Computed values

With DFT-r2SCAN, we obtain for an isolated Au solute atom in orthorhombic W2C [Pbcn, No. 60] (remark: it replaces W; with a chemical potential of 0.0 eV for the replaced atom) a heat of solution ΔH_sol from the pure element of 2.93 eV.
Calculations on the (101) face of tetragonal Rh2MnSb (top layer a half layer of Mn, then Rh) with DFT-r2SCAN yield a displacement of surface manganese atoms away from the middle of the slab of -0.13 Å.